Computed values

Compound  Symmetry  Method  Bulk elastic modulus [GPa]
Rb4MgCl6  R-3c  r2SCAN+rVV10  20
triclinic Li4GaF7  P-1  r2SCAN+rVV10  53
tetragonal Sc3Au5  P4/mmm  r2SCAN meta-GGA  126
gamma-Nb4N3  I4/mmm  DFT (PBEsol)  305